DFT results

| Crystal | Symmetry | System | Functional | Remark | Result |
|---|---|---|---|---|---|
| wurtzite GaN | P63mc | interstitial H next to interstitial N, charge +1, spin 1/2, about C1 symmetry, nucleus: Ga with 4 N at 1.95 to 1.97 Å, 2.91 Å from the atom with the most spin | r2SCAN on HSE06 geometries | the isotropic part lacks core polarization; in a test radical the isotropic part was over 25% off the all-electron value | A_iso(⁶⁹Ga) -12.0 MHz; ⁶⁹Ga anisotropic hyperfine parameter b (A∥ = a + 2b) 0.81 MHz |
| SiH/TiSi(210) (Si termination, lattice parameters b < c < a) | - | - | r2SCAN+rVV10//rev-vdW-DF2 | the same calculation in rev-vdW-DF2 missed its lab check | reaction energy of formation from gaseous SiH4 and gaseous H2 -0.03 eV |
| gaseous MgI(OH) | - | name: hydroxoiodomagnesium | binary-encounter-Bethe (BEB) theory on Hartree-Fock orbitals with an ωB97M-V threshold | not checked against measurements | maximum total electron-impact ionization cross section 9.84 Å²; electron energy at the peak of the ionisation cross section 58 eV |
| gas-phase ion-pair formation e⁻ + TiCl(OMe)3 → TiCl(OMe)2⁺ + OCH3⁻ + e⁻ | - | - | B2GP-PLYP-D3(BJ)//ωB97X-D3(BJ) | not checked against measurements | E_th (thermochemical, 0 K) 9.81 eV |
| InGaZnO4 in the amorphous state | - | O atom (bonded to 1 In and 2 Ga; 2.78 Å from the defect) at an O vacancy holding one H (charge -1; as H on metal; the missing O was bonded to 3 In and 1 Zn; nearest metals Zn at 1.7 Å, In at 2.0 Å, In at 2.3 Å, In at 2.3 Å and Zn at 3.0 Å) | HSE06 on r2SCAN geometries | such values missed their lab check; a learned potential made the glass; it may ionize in a larger cell; metals trap two of the electrons, and in HSE06 such forms are almost never as stable as charge +1 | ¹⁷O QCC (C_Q) 4.22 MHz |
| Au adatom, S side, on free-standing monolayer Janus 2H-WSSe | - | - | HSE06 | not checked against measurements | neutral defect formation energy referenced to fcc Au 2.51 eV |
| amorphous InGaZnO_x (In/Ga/Zn molar ratio 1/1/4) | - | Zn atom (bonded to 4 O; 3.05 Å from the defect) at an O vacancy holding one H (charge -1; as H on metal; the missing O was bonded to 1 In, 1 Ga and 2 Zn; nearest metals Zn at 1.6 Å, In at 1.6 Å, Zn at 2.1 Å, Zn at 2.4 Å and Ga at 2.9 Å) | HSE06 on r2SCAN geometries | such values missed their lab check; a learned potential made the glass; it may ionize in a larger cell; metals trap two of the electrons, and in HSE06 such forms are almost never as stable as charge +1 | nuclear quadrupole coupling constant C_Q of ⁶⁷Zn 14.4 MHz |
| an O vacancy near the interface of amorphous HfO2 on amorphous InGaZn4O7 | - | 2.9 Å into the amorphous InGaZn4O7 from interface 2, total charge +2, reaction: H in the O vacancy + H on a nearby anion → the vacancy + H2 | HISS + transition-state theory with a kT/h prefactor | one path at one site in one model; the reactants have a lower arrangement; not checked against measurements | decadic logarithm of the forward rate constant in 1/s, corrected for zero-point energy, at 125 °C 2.6; decadic logarithm of the forward rate constant in 1/s, corrected for zero-point energy, at 400 °C 7.0 |
| Ga_Al substitutional defect at the Σ5(210)[001] STGB in fcc Al | - | GB coverage: 1 Ga/(0.18 nm²), loading: tension along the GB normal, T: 0 K, lateral lattice: fixed, bicrystal: 32 sites, min. width: 4.0 Å, GB spacing: 15 Å | r2SCAN | - | mean lateral stress (at the highest normal stress, tension positive) 4.8 GPa; shear stress on the boundary plane (at the highest normal stress) 0.2 GPa |
| amorphous Al2O3 film surface with an areal OH density of 7.2/nm² | - | reaction SiMe2(tBu)(NMe2) → SiMe2(tBu)* + NMe2* (SiMe2(tBu)(NMe2) = (tert-butyl)(dimethylamino)dimethylsilane), 1.11 nm² slab cell, gas phase at 10 Pa | transition-state theory on rev-vdW-DF2//r2SCAN+rVV10 | this method missed its lab check on sticking probabilities; a lower path may exist; one patch of a glass that a learned potential made; other bonds change too; the slab has a lower form; with estimated vibrations | log10 of the first-order rate constant for reaction of the adsorbed species, in s⁻¹, at 250 °C -9.9 |
| the reaction cyclo[CH2CHCHCHCHCH]* → C6H6* + H* on Ni(111) | - | - | harmonic transition-state theory on RPBE//rev-vdW-DF2 | - | log10(k_1/s⁻¹), forward step, T = 200 °C 9.0; log10(k_1/s⁻¹), forward step, T = 300 °C 9.7; log10(k_1/s⁻¹), forward step, T = 400 °C 10.3; base-10 logarithm of the per-site reverse rate constant in s⁻¹ at 300 °C and unit coverages 4.1 |
| sub-stoichiometric tetragonal ZrO2 (P42/nmc) with 3.12% uncompensated vacancies on O sites | - | clamping: polar-phase (001) plane at +2% biaxial strain, orientation: lowest in energy for this phase, cell: Zr32O62 | LDA | the same calculation in r2SCAN+rVV10 missed its lab check; the cell is held, and may deform if free | average low-frequency dielectric constant at constant strain 67.0; static ε_zz at fixed strain, z along the film normal and the fourfold axis normal to z 81.7; smallest principal component of the clamped static dielectric tensor 19.1; intermediate principal value of the clamped static dielectric tensor 81.3; largest principal static dielectric constant at fixed strain 100.4 |